gaseous PH(tBu), name: (tert-butyl)hydridophosphorus by CCSD(T)//ωB97X-D3(BJ) (remark: not checked against measurements) -> ionization energy without geometry relaxation 8.54 eV, adiabatic ionization energy (AIE) including structural rearrangement of the cation 6.76 eV, vertical first electron affinity 1.03 eV, adiabatic electron affinity E_ea 1.12 eV, first VDE of the corresponding monoanion 1.13 eV
gaseous MoMeCl4, name: tetrachloro(methyl)molybdenum by CCSD(T)//ωB97X-D3(BJ) (remark: not checked against measurements) -> ionization energy without geometry relaxation 8.78 eV, adiabatic ionization energy (AIE) including structural rearrangement of the cation 8.19 eV, vertical first electron affinity 3.24 eV, adiabatic electron affinity E_ea 3.72 eV, first VDE of the corresponding monoanion 3.88 eV
gaseous GeCl(OH)3, name: chlorotrihydroxygermane by r²SCAN-D4//ωB97X-D3(BJ) (remark: not checked against measurements) -> ionization energy without geometry relaxation 11.06 eV, adiabatic IP 10.69 eV, adiabatic electron affinity E_ea 1.00 eV, first VDE of the corresponding monoanion 3.08 eV
gaseous PbO, name: lead monoxide by CCSD(T)//ωB97X-D3(BJ) (remark: not checked against measurements) -> ionization energy without geometry relaxation 9.71 eV, adiabatic IP 9.35 eV, vertical first electron affinity 0.61 eV, adiabatic electron affinity E_ea 0.74 eV, first VDE of the corresponding monoanion 0.72 eV
gaseous ZrCp(OH)2, name: (cyclopentadienyl)dihydroxozirconium by PBE0-D3(BJ)//ωB97X-D3(BJ) (remark: not checked against measurements) -> ionization energy without geometry relaxation 6.00 eV, adiabatic IP 5.92 eV
gaseous GaH3(PH3), name: trihydrido(phosphine)gallium by ωB97M-V//ωB97X-D3(BJ) (remark: not checked against measurements) -> ionization energy without geometry relaxation 10.26 eV, AIE (cation is a loosely bound fragment complex) 8.16 eV, adiabatic EA with rearrangement of the anion 0.06 eV, vertical detachment energy of the rearranged negative ion 2.27 eV
gaseous SnH(OMe)3, name: hydridotrimethoxotin by B2GP-PLYP-D3(BJ)//ωB97X-D3(BJ) (remark: not checked against measurements) -> ionization energy without geometry relaxation 10.16 eV, adiabatic IP 9.24 eV, adiabatic electron affinity E_ea 0.64 eV, first VDE of the corresponding monoanion 2.25 eV
gaseous As(vinyl), name: vinylarsenic by r²SCAN-D4//ωB97X-D3(BJ) (remark: not checked against measurements) -> ionization energy without geometry relaxation 8.44 eV, adiabatic IP 8.39 eV, vertical first electron affinity 0.99 eV, adiabatic electron affinity E_ea 1.08 eV, first VDE of the corresponding monoanion 1.08 eV